Q: What does DFT (PBEsol) give for Pb6S5Te (space group C2/m, No. 12)?
A: The calculated band gap is 0.22 eV.

Task: estimate the HSE12s result for IrCo2Al4 (space group R-3m, No. 166).
Answer: calculated band gap 0.00 eV

Q: What does HSE06 hybrid DFT give for a sheet of ScAlCl6 (space group R3) (2 layers)?
A: The calculated band gap is 5.36 eV.

Task: estimate the HSE06 hybrid DFT result for Cs3AuGe4(100) (space group Pmmn, No. 59) (10.7 Å film).
Answer: calculated band gap 0.56 eV

Q: What does HSEsol give for ordered TlTa0.5Nb0.5OBr4 (space group P1, No. 1)?
A: The calculated band gap is 1.79 eV.

Q: What does HSE06 hybrid DFT give for AgVF6(100) (space group C2/m, No. 12) (3.9 Å film)?
A: The calculated band gap is 2.24 eV.

Task: estimate the HSE06 hybrid DFT result for WIr2Al (space group P4/mmm, No. 123).
Answer: calculated band gap 0.00 eV

Q: What does r²SCAN+SOC give for BaPd4B(001) (space group Pnma, No. 62) (6.0 Å film)?
A: The calculated band gap is 0.00 eV.

Task: estimate the r²SCAN+SOC result for YInSe2(11-20) (space group R3m, No. 160) (4.0 Å film).
Answer: calculated band gap 2.38 eV

Task: estimate the r2SCAN meta-GGA result for the (101) surface of Ba3CaMg2 (space group P4/mmm) (8.2 Å film).
Answer: calculated band gap 0.00 eV

Task: estimate the HSE06 hybrid DFT result for the (11-20) surface of CsScGeBr6 (space group P312) (7.0 Å film).
Answer: calculated band gap 4.28 eV

Task: estimate the HISS result for Ag2In3 (space group C2/m, No. 12).
Answer: calculated band gap 0.00 eV

Task: estimate the r²SCAN+D3(BJ)-ATM result for Zr2V2Cu3AgGa8 (space group Fmm2).
Answer: calculated band gap 0.00 eV

Task: estimate the HSE06 hybrid DFT result for Fe2CoSn3 (space group Cmmm, No. 65).
Answer: calculated band gap 0.00 eV

Task: estimate the HSE06 hybrid DFT result for Rh2AgGa2(100) (space group P4/mbm, No. 127) (10.6 Å film).
Answer: calculated band gap 0.00 eV

Task: estimate the HSE06 hybrid DFT result for beta-Co(111) (8.0 Å film).
Answer: calculated band gap 0.00 eV
In the lab, bulk Co (A1, Fm-3m) shows a band gap of 0 eV (metallic, no gap).

Task: estimate the HSE12s result for vacancy-ordered double perovskite Cs2HfBr6.
Answer: calculated band gap 4.57 eV

Task: estimate the HSE06 hybrid DFT result for Fr6H2BrF3 (space group Cm, No. 8).
Answer: calculated band gap 3.50 eV

Task: estimate the HSEsol result for Bi2Sb4SeTe8 (space group Cm, No. 8).
Answer: calculated band gap 0.58 eV

Q: What does HSEsol give for Ta3W2Ru (space group P4/mmm, No. 123)?
A: The calculated band gap is 0.00 eV.

Q: What does PBEsol+DMFT give for NbFeNi2 (space group I4/mmm, No. 139)?
A: The calculated band gap is 0.00 eV.

Task: estimate the HSE12s result for the (100) surface of Ta5Co (space group C2/m) (4.8 Å film).
Answer: calculated band gap 0.00 eV

Task: estimate the HSE06 hybrid DFT result for CuAgHgSnS2Se2 (space group P1, No. 1).
Answer: calculated band gap 0.41 eV

Task: estimate the HSEsol result for Na3Cu3P2Se8 (space group P1).
Answer: calculated band gap 1.99 eV

Q: What does HSE06 hybrid DFT give for K5HBr4(001) (space group I4/mmm, No. 139) (16.0 Å film)?
A: The calculated band gap is 4.02 eV.

Q: What does HISS give for KHS(11-20) (space group R3m, No. 160) (9.8 Å film)?
A: The calculated band gap is 4.55 eV.

Q: What does r2SCAN meta-GGA give for Sn2Si3GeSe12 (space group P1, No. 1)?
A: The calculated band gap is 1.55 eV.

Task: estimate the HSE06+D3(BJ) result for NbVS4 (space group C2/m, No. 12) (remark: doubtful).
Answer: calculated band gap 0.39 eV

Task: estimate the HSE06 hybrid DFT result for CrAl8(001) (space group I4/mmm, No. 139) (7.8 Å film).
Answer: calculated band gap 0.00 eV

Task: estimate the HSE06 hybrid DFT result for BeHg3S4(100) (space group I-42m, No. 121) (14.0 Å film).
Answer: calculated band gap 1.47 eV

Task: estimate the HISS result for ScMo2Al2In2 (space group Imm2, No. 44).
Answer: calculated band gap 0.00 eV

Task: estimate the HSE06 hybrid DFT result for MoTaAs3 (space group C2/m, No. 12).
Answer: calculated band gap 0.00 eV